First-principles data

compound	case	theory	remark	on-site force constant of Cr (in any direction) [eV/Å²]
zinc-blende silicon carbide	Cr(Si), charge state +2	hybrid DFT (HSE06)	from a small supercell, whose images affect the defect strongly	31.0